First-principles data

Crystal; Symmetry; Theory; Lowest zone-center optical phonon frequency (negative if imaginary) [1/cm]
VSeO5; Pnma, No. 62; SevenNet-l3i5 (machine-learned potential); -356.5